A neutral Sc vacancy (site 2 of 2) in Sc2Ru4GaAl (P4/mmm) (32-atom cell) was studied in HSEsol, where its density of states N(E) averaged over approximately E_F ± 0.4 eV equals 0.440 states/eV per atom.

Pt9ZnSn2 (#123) was studied in r2SCAN, where its cell parameter a equals 3.981 angstrom and its unit-cell parameter c equals 11.94 angstrom.

Within HSE12, S replacing Te (S_{Te}) (site 1 of 5) in MgCd5SeTe5 (#6) (on 1 of 10 sublattice sites) is found to have a calculated largest gap near E_F of 1.779 eV and a calculated electronic gap between occupied and empty levels of 1.779 eV.

Gd substituting for Sc in thortveitite (Sc2Si2O7) (C2/m) (1 in 8) was studied in PBEsol+SOC, where its net spin magnetization integrated over the cell equals 6.955 μB, its maximum atom-resolved spin moment equals 6.742 μB and its maximum absolute local orbital moment equals 0.015 μB.